crystal	case	method	remark	lowest segregation energy, referenced to a substitutional site in bulk TiSi2 (negative values favour segregation) [eV]
P substituting for Si at the (131) twin boundary in C54 TiSi2	one solute atom per 0.73 nm², with a the shortest axis and c the longest	PBEsol	not checked against measurements	-0.08